Calculated properties

Crystal	Symmetry	System	Method	Result
RhSb3S8	R-3m, no. 166	two-dimensional structure, 2 layers	r2SCAN+D3(BJ)	electronic DOS in a window of about ±0.2 eV centered on the Fermi energy 0.474 states/eV per atom
(0001) rhombohedral trinickel diselenide surface	R32, no. 155	19.0 Å film	v2-sregTM	electronic DOS in a window of about ±0.2 eV centered on the Fermi energy 0.630 states/eV per atom
RhAgTe4	P2/m	(100) surface, 5.1 Å film	MVS	electronic DOS in a window of about ±0.2 eV centered on the Fermi energy 0.776 states/eV per atom
MnGeSe4	P2/m	sheet, 1 layer	rVV10	electronic DOS in a window of about ±0.2 eV centered on the Fermi energy 0.272 states/eV per atom; spin polarization near EF -22.21 %; largest local spin magnetic moment μ_spin 2.766 μB
(11-20) Au2SnSb surface	R3m, no. 160	4.1 Å film	MS-B86bl	electronic DOS in a window of about ±0.2 eV centered on the Fermi energy 0.465 states/eV per atom
NiVO4	C2/m	(001) surface, 12.0 Å film	r2SCAN	electronic DOS in a window of about ±0.2 eV centered on the Fermi energy 0.178 states/eV per atom; spin polarization near EF 87.13 %; largest local spin magnetic moment μ_spin 0.973 μB
TaSeTe	P3m1, no. 156	-	LDA	electronic DOS in a window of about ±0.2 eV centered on the Fermi energy 0.636 states/eV per atom; mean Fermi speed 4.580 10⁵ m/s
Sc3Pt2	P-3m1	-	r2SCAN	electronic DOS in a window of about ±0.2 eV centered on the Fermi energy 0.494 states/eV per atom
(001) Nb6Mo5Al surface	Immm, no. 71	20.3 Å film	PBEsol	electronic DOS in a window of about ±0.2 eV centered on the Fermi energy 0.788 states/eV per atom
UNi2Sn	Fm-3m	(110) surface, 4.5 Å film	PBEsol+SOC	electronic DOS in a window of about ±0.2 eV centered on the Fermi energy 2.002 states/eV per atom; largest local spin magnetic moment μ_spin 1.462 μB; largest absolute orbital contribution to an atom's magnetic moment 1.968 μB
Ni2SeS3	P-3m1, no. 164	two-dimensional structure, 2 layers	LDA	electronic DOS in a window of about ±0.2 eV centered on the Fermi energy 0.425 states/eV per atom
(110) cubic Rb3Bi surface	-	15.8 Å film	PBEsol+D3(BJ)	electronic DOS in a window of about ±0.2 eV centered on the Fermi energy 0.796 states/eV per atom